Calculated properties

r2SCAN gives C14 MgZn2 a density of 5.36 g/cm³, an energy above competing phases of -21 meV/atom, a cohesive energy of 1.72 eV/atom and a states at Fermi level of 0.21 per eV per atom. Experimentally, MgZn2 (η', distorted Ni2In (B8_2) type, P21/m) has a density of 4.34 g/cm³ (density from lattice constants, precipitate in Al-Zn-Mg alloy, electron diffraction).
r2SCAN gives La2Rh7 in No. 166 a density of 10.34 g/cm³, an energy above competing phases of 10 meV/atom, a cohesive energy of 5.59 eV/atom and a states at Fermi level of 0.92 per eV per atom.
r2SCAN+U gives Y7Cu16NiO32 in No. 1 a density of 6.09 g/cm³ and an energy above competing phases of 25 meV/atom.
r2SCAN+D4 predicts that Pt3SiC32S16F48 in No. 2 has a density of 2.79 g/cm³ and an energy above competing phases of 219 meV/atom.
r2SCAN predicts that YVO4 in Cmcm has a density of 3.78 g/cm³, an energy above competing phases of 97 meV/atom and a cohesive energy of 6.56 eV/atom. In experiments on YVO4 (I41/amd), the density is 4.22 g/cm³ (298 K).
r2SCAN+rVV10 predicts that PrCrThN3 in No. 44 has a density of 8.89 g/cm³, an energy above competing phases of 4 meV/atom and a states at Fermi level of 0.11 per eV per atom.
r2SCAN gives Sc2Al in No. 194 a density of 3.04 g/cm³, an energy above competing phases of -19 meV/atom, a cohesive energy of 4.26 eV/atom and a states at Fermi level of 0.91 per eV per atom.
r2SCAN gives epsilon-Cu3Sn in No. 63 a density of 9.15 g/cm³, an energy above competing phases of 31 meV/atom, a cohesive energy of 3.71 eV/atom and a states at Fermi level of 0.26 per eV per atom. Measurements on Cu3Sn (orthorhombic Cu3Ti type, Pmmn) find a density of 8.9 g/cm³.
r2SCAN predicts that CsTi2OSe2 in P4/mmm has a density of 4.97 g/cm³, an energy above competing phases of -40 meV/atom, a cohesive energy of 4.95 eV/atom and a states at Fermi level of 0.23 per eV per atom.
r2SCAN gives Mg3Ga2S6 in No. 146 a density of 2.65 g/cm³, an energy above competing phases of 53 meV/atom and a cohesive energy of 3.83 eV/atom.
r2SCAN gives CuCd2GaTe4 in No. 31 a density of 5.80 g/cm³, an energy above competing phases of 24 meV/atom and a cohesive energy of 2.68 eV/atom.
r2SCAN gives antiferrodistortive strontium titanate a density of 5.11 g/cm³, an energy above competing phases of -47 meV/atom and a cohesive energy of 6.45 eV/atom. Experiment gives SrTiO3 (Pm-3m) a density of 5.1 g/cm³ (synthetic, specific gravity).
r2SCAN predicts that Au2C3S3 in No. 12 has a density of 6.14 g/cm³, an energy above competing phases of 188 meV/atom, a cohesive energy of 4.69 eV/atom and a states at Fermi level of 0.01 per eV per atom.
r2SCAN predicts that V8N in No. 12 has a density of 6.24 g/cm³, an energy above competing phases of 28 meV/atom, a cohesive energy of 5.04 eV/atom and a states at Fermi level of 1.01 per eV per atom.
r2SCAN+D4 gives AlGeTe3 in No. 162 a density of 5.32 g/cm³ and an energy above competing phases of -1 meV/atom.
r2SCAN gives Mn6Fe7 in No. 12 a density of 7.32 g/cm³, an energy above competing phases of 100 meV/atom, a cohesive energy of 3.90 eV/atom and a states at Fermi level of 0.72 per eV per atom.